DFT results

bare RuAl(110), surface Ru atom (bonded to H, 6 Al and 4 Ru, and to C of the adsorbate; 0.1 Å above the adsorbate-free surface's top heavy atom; one of 2 alike) beside reacted Ru(EtCp)2 (split into C14H17Ru (on Al and Ru) and H (on Ru)), coverage 1.00 per nm² by PBEsol ΔSCF on r2SCAN+rVV10 geometries (remark: its lab check passed, but had no case like this; other products may be lower) -> Ru 3d5/2 CLS relative to the substrate component 0.19 eV